[r2SCAN+rVV10] a-SiC:H (42 at.% H, Si40C44H60), reaction Si-CH3 + NH3 → Si-NH2 + CH4 of one molecule with one Si-CH3 bond, at one 1.89 Å bond picked as typical, with the attacked Si bonded to 4 C, and the leaving C to 3 H and 1 Si at angles of 111°, 111° and 112° to the bond, at the transition state (remark: the glass is a bond-switching model): imaginary vibrational frequency with the remaining glass atoms frozen = 396 cm-1, internuclear distance r between the attacked silicon and the leaving carbon = 2.93 angstrom, internuclear distance r between the attacked silicon and the nitrogen of the attacking molecule = 1.94 angstrom, internuclear distance r from the transferred H to the N of the attacking molecule = 1.05 angstrom, distance d(C–H) between the leaving and transferred atoms = 1.80 angstrom